formula & theory & most stable charge state for E_F at midgap [e] & stable charge state, max. [e] & minimum stable defect charge q_min [e] \\
\hline
an adatom of W on free-standing monolayer WSe2 (2H) under 2% biaxial compression & HSE06 & 0.00 & 1 & 0.00 \\